First-principles data

PBEsol predicts that RuCo2Ni3Al6 (I4mm) has a density of states within about 0.4 eV of the Fermi level of 0.517 states/eV per atom and a largest spin moment on one atom of 0.000 μB. mBEEF predicts that Cr(Co) in FeCo2InN (P2/m) (1 in 12) has a density of states within about 0.4 eV of the Fermi level of 0.405 states/eV per atom, a spin polarisation near the Fermi level of -42.93 %, a net spin moment of the cell of 28.11 μB and a largest spin moment on one atom of 3.118 μB.